DFT results

Na2PbCl6 (space group R-3) | HSE06 | calculated minimum direct band gap: 2.91 eV | calculated band gap including spin-orbit coupling: 2.93 eV | calculated minimum direct band gap with spin-orbit coupling: 2.93 eV
CsLi2Cl2F (space group Cmcm) | HSE06 | calculated minimum direct band gap: 6.83 eV | calculated band gap including spin-orbit coupling: 6.80 eV
Rb₃K₂IO₆ (space group C2/m, No. 12) | HSE06 | calculated minimum direct band gap: 3.47 eV | calculated band gap including spin-orbit coupling: 3.46 eV | calculated minimum direct band gap with spin-orbit coupling: 3.48 eV
rubidium samarium holmium telluride Rb₂SmHoTe₄ (space group P2/m, No. 10) | HSE06 (remark: 4f levels left out) | calculated minimum direct band gap: 1.90 eV
radium gadolinium iron oxide RaGdFe₂O₅ (space group P4/mmm, No. 123) | HSE06 | calculated minimum direct band gap: 1.52 eV | calculated band gap including spin-orbit coupling: 1.49 eV
BiHgOS (space group C2) | HSE06 | calculated minimum direct band gap: 2.53 eV | calculated band gap including spin-orbit coupling: 2.28 eV | calculated minimum direct band gap with spin-orbit coupling: 2.46 eV
potassium magnesium scandium chloride KMgScCl₆ (space group P-31c, No. 163) | HSE06 | calculated minimum direct band gap: 5.80 eV | calculated band gap including spin-orbit coupling: 5.76 eV
C₆H₁₆N₂S₄W (space group P-1, No. 2) | HSE06 | calculated minimum direct band gap: 3.16 eV | calculated band gap including spin-orbit coupling: 3.16 eV | calculated minimum direct band gap with spin-orbit coupling: 3.16 eV
cubic Mn₃B₇O₁₃Br | HSE06 | calculated minimum direct band gap: 5.49 eV
silver sulfide AgS₂ (space group Cc, No. 9) | HSE06 | calculated minimum direct band gap: 2.61 eV | calculated band gap including spin-orbit coupling: 2.59 eV
Cu₂C₃N₃H₃I₂ (space group Cmc2₁, No. 36) | HSE06 | calculated minimum direct band gap: 2.16 eV | calculated band gap including spin-orbit coupling: 2.00 eV | calculated minimum direct band gap with spin-orbit coupling: 2.00 eV
C₂₈H₂₂Cl₄N₂Pt (space group P-1, No. 2) | HSE06 | calculated minimum direct band gap: 2.59 eV | calculated band gap including spin-orbit coupling: 2.64 eV | calculated minimum direct band gap with spin-orbit coupling: 2.64 eV
yttrium scandium tungsten oxide YScWO₆ (space group P-31c, No. 163) | HSE06 | calculated minimum direct band gap: 4.84 eV | calculated band gap including spin-orbit coupling: 4.72 eV | calculated minimum direct band gap with spin-orbit coupling: 4.72 eV
CuC₄N₁₀H₁₀Cl₂ (space group P-1, No. 2) | r2SCAN+rVV10 | calculated minimum direct band gap: 1.53 eV
rubidium cadmium plutonium sulfide Rb₂CdPuS₄ (space group P2/m, No. 10) | HSE06 | calculated minimum direct band gap: 1.42 eV
RbAgMg2F6 (space group P4/mmm) | HSE06 | calculated minimum direct band gap: 5.57 eV | calculated band gap including spin-orbit coupling: 5.23 eV | calculated minimum direct band gap with spin-orbit coupling: 5.39 eV